Simulation summary

defect chalcopyrite MnGa2Se4; r²SCAN+rVV10; DOS effective mass of electrons mde 0.56 mₑ; smallest principal value of the conduction-band effective mass tensor 0.60 mₑ; heaviest principal electron mass 0.75 mₑ; CB to CB+1 separation ΔE at the CBM k-point 0.40 eV; m*_DOS,h 2.30 mₑ; effective hole mass mh* along the direction of smallest mass 1.43 mₑ
Ge2TeI2 (P-3m1); r²SCAN+D4; DOS effective mass of electrons mde 3.41 mₑ; smallest vertical gap to the next band up among states near the conduction band edge 0.00 eV; smallest principal value of the conduction-band effective mass tensor 0.55 mₑ; heaviest principal electron mass 5.92 mₑ; CB to CB+1 separation ΔE at the CBM k-point 0.05 eV; m*_DOS,h 0.46 mₑ
CaMn2Bi2 (P-3m1); r²SCAN+rVV10; DOS effective mass of electrons mde 3.01 mₑ; smallest principal value of the conduction-band effective mass tensor 0.75 mₑ; heaviest principal electron mass 2.09 mₑ; CB to CB+1 separation ΔE at the CBM k-point 0.75 eV; m*_DOS,h 0.74 mₑ; effective hole mass mh* along the direction of smallest mass 0.29 mₑ
monoclinic CuZnSn3P5 (C2); r²SCAN+rVV10; DOS effective mass of electrons mde 0.07 mₑ; smallest principal value of the conduction-band effective mass tensor 0.07 mₑ; heaviest principal electron mass 0.09 mₑ; CB to CB+1 separation ΔE at the CBM k-point 0.45 eV; m*_DOS,h 0.75 mₑ; effective hole mass mh* along the direction of smallest mass 0.18 mₑ
trigonal Pb4Al2O7 (P-3m1); r²SCAN; DOS effective mass of electrons mde 0.77 mₑ; smallest principal value of the conduction-band effective mass tensor 0.47 mₑ; heaviest principal electron mass 0.53 mₑ; CB to CB+1 separation ΔE at the CBM k-point 1.79 eV; m*_DOS,h 2.15 mₑ; effective hole mass mh* along the direction of smallest mass 0.46 mₑ
trigonal CaIn2Te3I2 (P3m1); r²SCAN+rVV10; DOS effective mass of electrons mde 1.91 mₑ; smallest principal value of the conduction-band effective mass tensor 0.41 mₑ; heaviest principal electron mass 6.94 mₑ; CB to CB+1 separation ΔE at the CBM k-point 0.38 eV; m*_DOS,h 4.27 mₑ; effective hole mass mh* along the direction of smallest mass 0.43 mₑ
monoclinic Sr3MgGe2O8 (C2/c); r²SCAN; DOS effective mass of electrons mde 0.41 mₑ; smallest principal value of the conduction-band effective mass tensor 0.41 mₑ; heaviest principal electron mass 0.43 mₑ; CB to CB+1 separation ΔE at the CBM k-point 1.10 eV; m*_DOS,h 8.97 mₑ; effective hole mass mh* along the direction of smallest mass 2.83 mₑ
half-Heusler ZrRhBi; r²SCAN+D4; DOS effective mass of electrons mde 3.66 mₑ; smallest vertical gap to the next band up among states near the conduction band edge 0.37 eV; smallest principal value of the conduction-band effective mass tensor 1.31 mₑ; heaviest principal electron mass 1.31 mₑ; CB to CB+1 separation ΔE at the CBM k-point 0.37 eV; m*_DOS,h 1.59 mₑ
trigonal VBr2 (P-3m1); r²SCAN+U+rVV10; DOS effective mass of electrons mde 6.05 mₑ; smallest vertical gap to the next band up among states near the conduction band edge 0.01 eV; smallest principal value of the conduction-band effective mass tensor 2.98 mₑ; heaviest principal electron mass 4.08 mₑ; CB to CB+1 separation ΔE at the CBM k-point 0.06 eV; m*_DOS,h 6.53 mₑ
tetragonal TcAlSi (P4/nmm); r²SCAN+rVV10; DOS effective mass of electrons mde 1.66 mₑ; smallest principal value of the conduction-band effective mass tensor 0.44 mₑ; heaviest principal electron mass 0.79 mₑ; CB to CB+1 separation ΔE at the CBM k-point 1.85 eV; m*_DOS,h 1.39 mₑ; effective hole mass mh* along the direction of smallest mass 0.38 mₑ
rhombohedral HfNI (R-3m); r²SCAN+D4; DOS effective mass of electrons mde 3.00 mₑ; smallest vertical gap to the next band up among states near the conduction band edge 1.35 eV; smallest principal value of the conduction-band effective mass tensor 0.64 mₑ; heaviest principal electron mass 33.43 mₑ; CB to CB+1 separation ΔE at the CBM k-point 1.40 eV; m*_DOS,h 1.66 mₑ
beta-TeO3; r²SCAN; DOS effective mass of electrons mde 0.54 mₑ; smallest principal value of the conduction-band effective mass tensor 0.45 mₑ; heaviest principal electron mass 0.63 mₑ; m*_DOS,h 9.90 mₑ; effective hole mass mh* along the direction of smallest mass 2.72 mₑ; hole effective mass in the heaviest direction 4.04 mₑ